Within DFT-PBEsol, the (100) facet of Al2Ag2La (I4/mmm, no. 139) (9.0-Å-thick slab) is found to have a calculated band gap of 0.00 eV.
Within DFT (r2SCAN), a neutral vacant cobalt site in Co2Sc2Si (C2/m, no. 12) (supercell of 35 atoms) is found to have an average outward relaxation of the first-neighbor shell around the defect of 0.026 Å and a maximum atomic displacement in the host lattice of 0.100 Å.
Lead replacing indium (6-fold site) in a sheet of In3Se4 (1 in every 12 substituted) was studied in hybrid DFT (HSE06), where its work function φ equals 5.04 eV.
Within DFT (r2SCAN), a neutral carbon interstitial defect in Zn5Au2Ca (Immm, no. 71) (24-atom supercell, referenced to the pure elements) is found to have a ΔEf of 2.43 eV.
Within DFT-PBEsol, the (11-20) surface of BaCaAs2 (P-6m2) (9.4 Å film) is found to have a surface energy σ of 0.78 J m⁻².
Within MACE-MPA-0 (machine-learned potential), MoNb10 (C2/m, no. 12) is found to have a ΔEf of -0.02 eV/atom.
A neutral Ti vacancy (site 2 of 2) in Ti6C5O (C2/m) (36-atom cell, from the pure elements) was studied in PET-MAD-S 1.6 (machine-learned potential), where its ΔEf equals 6.84 eV.
Within DFT-PBEsol, the (100) facet of AlGa2Hf2 (Fdd2, no. 43) (11.6-Å-thick slab) is found to have a surface energy σ of 1.86 J m⁻².
Within PET-OMat-S (machine-learned potential), a neutral vacant platinum site (4-fold site) in Al4PdPt3Ca2 (P-4m2, no. 115) (40-atom supercell, referenced to the pure elements) is found to have a ΔEf of 2.30 eV.
Sodium replacing calcium in Cu4AgCa (F-43m, no. 216) (1 in every 4 substituted) was studied in DFT (r2SCAN), where its DOS within ~0.4 eV of EF equals 0.335 states/eV per atom.
Within hybrid DFT (HSE06), a neutral Y vacancy in Y3PtPd2In3 (P31m) (27-atom cell, from the pure elements) (remark: doubtful: it includes the strain energy of another functional's geometry) is found to have a ΔEf of 3.37 eV.
Within PET-OMAD-S (machine-learned potential), Pd8Mg6SbAs (P2/m, no. 10) is found to have a bulk modulus K of 109 GPa.
Within DFT-PBEsol, GaInNAs (P3m1, no. 156) is found to have a ΔEf of -0.11 eV/atom.
Within hybrid DFT (HSE06), GaAu2Sb (I-42d, no. 122) (remark: doubtful: it includes the strain energy of another functional's geometry) is found to have a ΔEf of -0.03 eV/atom.
Within hybrid DFT (HSE06), the (010) facet of HgCuO2 (C2/m, no. 12) (4.5-Å-thick slab) is found to have an E_vac − E_CBM of 4.62 eV.
Within hybrid DFT (HSE06), Cs4Pb2Cl4IBr3 (Amm2) is found to have a cell volume per atom of 43.0 Å^3/atom.